DFT results

bare Ru(0001), ordered monolayer of the sulfonic acid C10H5F17O3S (R-SO3H → RSO3* + ½ H2, R = 1H,1H,2H,2H-perfluorodecyl); r2SCAN+rVV10 on rev-vdW-DF2 geometries (remark: this kind of calculation missed its lab check); optimal packing density among 2.27, 2.65 and 3.17 (lowest energy per molecule) 3.17 molecules/nm²
a-HfO2/1L-WSe2 heterostructure, O atom (bonded to 4 Hf at 2.10 to 2.40 Å; 2.5 Å from the defect's centre; 3.1 Å into the amorphous HfO2 from the interface) at an O vacancy (charge 0; 4.2 Å into the amorphous HfO2 from the interface) in a stack; r2SCAN ΔSCF on HSE06+D3(BJ) geometries (remark: atoms' shifts narrowly missed their lab check; one small model of the interface); O 1s core-level shift relative to the same atom in the defect-free structure 0.04 eV
amorphous Ga-Zn oxide (Ga:Zn = 1:2), Ga atom (bonded to 4 O; 3.84 Å from the defect) at an O vacancy with one H 2.8 Å away (charge -1; as H on metal; the missing O was bonded to 3 Ga; the metals nearest to the vacant site are Ga at 1.5 Å, Ga at 1.6 Å, Ga at 2.5 Å, Zn at 3.3 Å and Zn at 3.7 Å); HSE06 on r2SCAN geometries (remark: such values missed their lab check; a learned potential made the glass; metals trap two of the electrons, and in HSE06 such forms are almost never as stable as charge +1); C_Q(⁷¹Ga) 24.2 MHz
(110)-oriented CuCl surface, ligand transfer Cl* + CH3COOH → CH3COO* + HCl, which hands CH3COO to a top Cu atom (originally bonded to 3 Cl), simulation cell with a 1.60 nm² cross-section parallel to the surface; RPBE//r2SCAN+rVV10 (remark: not checked against measurements; the whole slab distorted, so it may not be the real surface); energy of adsorption before the reaction step (negative if bound) 0.00 eV; reaction energy ΔE = E(separated products) − E(separated reactants), lowest-energy surface structure found 0.91 eV
decomposition of chemisorbed or physisorbed CHCHCC to surface-bound CCHCC and H on Al/Ru-terminated RuAl(110); optB88-vdW//rev-vdW-DF2 (remark: not checked against measurements); reaction energy for separately adsorbed reactants and products 0.15 eV
hydroxylated monoclinic ZrO2(-111) surface (4.5 bridging OH/nm²), Cl atom (bonded to Si, and to Zr of the surface; accepting an H bond from O) of intact adsorbed Si(nPr)Cl3, at a coverage of 0.75/nm²; r2SCAN ΔSCF on r2SCAN+rVV10 geometries (remark: not checked against measurements; partly dissociated, with a bond stretched by over 18%; at best metastable, as a reacted form is lower; a bond of the surface opens); ΔBE(Cl 2p3/2) relative to Cl bonded to Si in gas-phase Si(nPr)Cl3 -2.52 eV; initial-state part of the Cl 2p3/2 shift (relative to Cl bonded to Si in gaseous Si(nPr)Cl3) -1.01 eV; final-state (screening) part of the Cl 2p3/2 shift (relative to Cl bonded to Si in gaseous Si(nPr)Cl3) -1.51 eV
acid–base equilibrium [Y(H3SiO4)(H2O)7]²⁺ ⇌ H⁺ + [Y(H3SiO4)(OH)(H2O)6]⁺ in aqueous medium, ligand, in any protonation state: silicate; PBE0-D3(BJ)/SMD//B3LYP-D4 with 12 explicit outer waters (remark: the same calculation in ωB97M-V/SMD missed its lab check; the method's mean absolute error on like measurements is 2.2 log units); negative base-10 logarithm of the acid dissociation constant at 25 °C 6.4
decomposition of adsorbed HCN to adsorbed CH and adsorbed N on silicon-terminated tetragonal WSi2(112) with 12.1 preadsorbed nitrogen atoms per square nanometer, 1.24 nm² of surface per periodic cell; r2SCAN+rVV10//rev-vdW-DF2 (remark: not checked against measurements; the surface itself rearranges; the layer rearranges into a lower form than its reference; the layer rearranges into a higher form than its reference, and a lower one may exist; the layer has a lower arrangement that the search missed; may include a further rebuilding of the surface); reaction energy for separately adsorbed reactants and products -0.60 eV